First-principles data

GeSb2Se2Te2, sheet by PET-OMat-S (machine-learned potential) => frequency of the lowest Γ-point optical mode (negative values denote imaginary frequencies) 25.86 cm-1
WMo2 (P-3m1) by PBEsol => frequency of the lowest Γ-point optical mode (negative values denote imaginary frequencies) 177.5 cm-1
ordered Hf0.5Zr0.5O2 (Cmmm, No. 65), sheared by +2.25% between the [100] and [010] axes by SevenNet-l3i5+D3(BJ) (machine-learned potential) => frequency of the lowest Γ-point optical mode (negative values denote imaginary frequencies) 109.3 cm-1
LaIrSi3 (I4mm, No. 107), ε_biax = -2.25% in the (110) plane by PBEsol => frequency of the lowest Γ-point optical mode (negative values denote imaginary frequencies) 112.6 cm-1
GeSi7 (P-43m), -2.4% biaxial strain in the (001) plane by PET-MAD-S 1.6 (machine-learned potential) => frequency of the lowest Γ-point optical mode (negative values denote imaginary frequencies) 133.1 cm-1
ordered Sc0.25In0.75N (P3m1, No. 156) by PBEsol => frequency of the lowest Γ-point optical mode (negative values denote imaginary frequencies) 65.16 cm-1
WC-type MoN (P-6m2), -2% biaxial strain in the (10-10) plane by PBEsol => frequency of the lowest Γ-point optical mode (negative values denote imaginary frequencies) 527.1 cm-1
ZnHgSeTe (Pmm2), +1% biaxial strain in the (100) plane by PBE => frequency of the lowest Γ-point optical mode (negative values denote imaginary frequencies) 33.04 cm-1
Nb2CN (P-3m1) by PET-OMat-S (machine-learned potential) => frequency of the lowest Γ-point optical mode (negative values denote imaginary frequencies) 167.6 cm-1
TiGeO4 (Cmmm, No. 65) by PBEsol => frequency of the lowest Γ-point optical mode (negative values denote imaginary frequencies) 111.2 cm-1
ordered TiPtSi0.5Ge0.5 (P-4m2, No. 115), -3.6% uniaxial deformation along [100] by r2SCAN => frequency of the lowest Γ-point optical mode (negative values denote imaginary frequencies) 113.2 cm-1
AgSbCl4 (P3m1, No. 156) by PBE+D3(BJ) => frequency of the lowest Γ-point optical mode (negative values denote imaginary frequencies) 18.15 cm-1
NbRu2IrO8 (Cmm2, No. 35) by PET-OMat-S (machine-learned potential) => frequency of the lowest Γ-point optical mode (negative values denote imaginary frequencies) 123.2 cm-1
cubic BaTiO3 (Pm-3m) by PBEsol => frequency of the lowest Γ-point optical mode (negative values denote imaginary frequencies) -200.7 cm-1, ε∞ (isotropic average) 6.818, static refractive index n(0) averaged over directions 2.611, Δn (ne − no) 0.000 [experiment: refractive index 2.4 (cubic perovskite, single crystal); BaTiO3 (P4mm): electronic permittivity 5.8 (square of refractive index); BaTiO3 (tetragonal, P4mm): size of the birefringence 0.055 (single crystal, at 589 nm, 298 K, optically negative, nc < na)]
Cd4PTe2Br (Pmm2, No. 25) by PBE => frequency of the lowest Γ-point optical mode (negative values denote imaginary frequencies) 24.48 cm-1
Ba2HfZrO6 (P4/mmm), +2.25% uniaxial strain along [001] by PBEsol => frequency of the lowest Γ-point optical mode (negative values denote imaginary frequencies) 82.51 cm-1, ε∞ (isotropic average) 4.835
NaAuSe (P4/nmm, No. 129) by PBEsol => frequency of the lowest Γ-point optical mode (negative values denote imaginary frequencies) -86.73 cm-1
ordered Ga0.75In0.25P0.75Sb0.25 (Pmm2, No. 25) by LDA => frequency of the lowest Γ-point optical mode (negative values denote imaginary frequencies) 38.69 cm-1
BaPbZr2O6 (Pmm2, No. 25), ε_biax = -1% in the (001) plane by PBEsol => frequency of the lowest Γ-point optical mode (negative values denote imaginary frequencies) 47.75 cm-1, ε∞ (isotropic average) 5.465, static refractive index n(0) averaged over directions 2.338
BaAl2TiO6 (R32, No. 155) by rigid-ion Morse (force field) => frequency of the lowest Γ-point optical mode (negative values denote imaginary frequencies) -202.6 cm-1
K2NiO2 (I4/mmm), -2% biaxial strain in the (001) plane by PBEsol => frequency of the lowest Γ-point optical mode (negative values denote imaginary frequencies) 91.51 cm-1
marcasite-type NiSb2 by PBEsol => frequency of the lowest Γ-point optical mode (negative values denote imaginary frequencies) 87.00 cm-1
Mg2PBr, sheet by WC => frequency of the lowest Γ-point optical mode (negative values denote imaginary frequencies) 55.70 cm-1
NaGaSeTe (P-6m2, No. 187) by PBE+D3(BJ) => frequency of the lowest Γ-point optical mode (negative values denote imaginary frequencies) -33.74 cm-1